First-principles data

Co3Cu2Ni [C2/m], lattice fixed to that of Co3Cu2Al | SOGGA11 | DOS spin polarization near E_F -68.45 % | largest local magnetic moment (spin contribution) 1.579 Bohr magnetons
CoNi4Pd3 [Cmmm] | EAM (force field) | bulk modulus K 155 GPa
CuLa3N3 [P4/mmm] | MACE-MPA-0 (machine-learned potential) (remark: without LO-TO splitting) | maximum zone-center phonon frequency (no LO-TO splitting) 485 cm⁻¹
W3MoMn8 [P3m1] | DFT (LDA) | DOS near E_F (about ±0.4 eV) 1.272 states/eV per atom